Formula  Space group  Theory  Result
NiPd2Pt  C2/m  r2SCAN  average Bader charge of Ni 0.43 e; average Bader charge of Pd -0.05 e; average Bader charge of Pt -0.34 e
CaPdGa5  P4/mmm, tetragonal  r2SCAN  formation energy from the elements -0.41 eV per atom
Na2LiCrH6  Fm-3m, cubic  HSE06  calculated E_gap 4.88 eV
Sr2FeF7  P21/c  r²SCAN+U  effective hole mass along a direction tilted 6° from the normal to the a–b plane 32 m₀